First-principles data

hexagonal La2O3 (P-3m1), Ge substituting for O (6-fold site), 1 in 18 by r2SCAN -> substitutional energy 8.32 eV
Pt2SnSb3 (Pm) by PET-MAD-S 1.6 (machine-learned potential) -> heat of formation -0.50 eV/atom
Cs2BrClF12 (R-3) by r²SCAN+rVV10 (remark: doubtful: it includes the strain energy of another functional's geometry) -> heat of formation -1.51 eV/atom
BiSc2Y2Te3 (Cmmm) by r2SCAN -> atomic volume 28.1 Å³/atom
Pd3Pt3Ge2Si (P-6) by AM05 -> N(E) within ~0.4 eV of EF 0.228 states/eV per atom
Pd3RhTe6 (R3) by TM -> N(E) within ~0.4 eV of EF 0.545 states/eV per atom
TiNb2Hf2C5 (R3m), manganese incorporated on the titanium sublattice (Mn_Ti), 1 in 4 by r2SCAN -> a-axis lattice constant 3.190 Å, c-axis lattice parameter 38.96 Å, mean distance between the dopant and its 6 nearest neighbours 2.184 Å, ΔV/V (per-atom volumes) -0.508 %
Ni8CoMn2Fe (P-31m) by MEAM (force field) -> bulk elastic modulus 179 GPa
MgHgTe2 (P-4m2), neutral Hg vacancy, 32-atom cell, from the pure elements by r²SCAN+SOC (remark: doubtful) -> ΔEf 2.00 eV
Ga2Ti3O (P4_132), aluminum incorporated on the gallium sublattice (Al_Ga), 1 in 8 by rev-vdW-DF2 -> N(E) within ~0.4 eV of EF 0.501 states/eV per atom
Ga2IrSc (Cmcm), (110) face, 7.7 Å film by rev-vdW-DF2 -> N(E) within ~0.2 eV of EF 0.599 states/eV per atom
Sn2BaO3 (Imma), (001) face, 5.1 Å film by HSE06 (remark: doubtful: it includes the strain energy of another functional's geometry) -> γ_surf 0.24 J/m2